r2SCAN run on In3Co3V2O14 [Cm] finished: net magnetic moment μ = 0.18 μB/atom
LAK run on anatase TiO2, under uniaxial strain of -1.5% in the [100] direction finished: calculated direct gap E_g,dir = 3.030 eV [experiment: unstrained TiO2 (anatase, I41/amd): smallest direct gap 3.5 eV]
r2SCAN run on PbCdSnS3 [Imm2] (remark: doubtful) finished: electron effective mass = 0.26 m_0
r2SCAN run on LaBi2O4Cl [P4/mmm] finished: threshold energy for strong absorption (10 per micrometer) = 3.848 eV, optical reflectivity at a wavelength of 589 nm = 17.90 %, RI at 589 nm = 2.466, extinction coefficient k at 589 nm = 0.026, RI at 193 nm = 2.550, extinction coefficient k at 193 nm = 1.774
r2SCAN run on Ni3Pd3AgBi [Amm2], spins ferromagnetic (remark: doubtful) finished: mean atomic volume = 14.7 Å³ per atom
HSE06 run on Ta8Sb [I4/mmm] finished: E_f = -0.07 eV per atom
r2SCAN run on Mg2LuSbO6 [C2/m] finished: median ħω of optical transitions = 10.02 eV
r2SCAN run on rock-salt InN [Fm-3m] finished: E_f = 0.07 eV per atom [experiment: InN (P63mc): formation enthalpy -4.2 kcal/mol (298 K)]
PET-MAD-S 1.6+D3(BJ) (machine-learned potential) run on CH2ClI [Pna2_1], at a pressure of 2 GPa finished: lowest ω_opt(Γ) (< 0 if imaginary) = 16.56 cm^-1
MACE-MPA-0 (machine-learned potential) run on Co2AuSn [P4/mmm] finished: E_f = 0.15 eV per atom
PET-OMat-S (machine-learned potential) run on Y2MnZn4Ga3 [P-4m2] finished: G_Hill = 36.94 GPa, Hill-averaged Young's modulus = 95.14 GPa, single-crystal elastic constant C11 = 110.5 GPa, single-crystal elastic constant C12 = 48.83 GPa, single-crystal elastic constant C13 = 60.29 GPa, single-crystal elastic constant C33 = 114.9 GPa
rev-vdW-DF2 run on BiSe2 [C2/m], under biaxial strain of -0.75% in the (001) plane finished: mean atomic volume = 27.5 Å³ per atom